DFT results

Mo (110), bare, reaction MoCl5 → MoCl4* + Cl* at a full inhibitor layer of isopropanol (bound by iPrOH → C3H7O* + ½ H2; 3.9 per nm²), less one molecule per cell,, 1.54 nm² cell by optB88-vdW//r2SCAN+rVV10 (remark: not checked against measurements; other bonds change too; the inhibitors move aside, over an unknown barrier) -> final-state energy with products adsorbed, relative to reactants at infinite separation -6.13 eV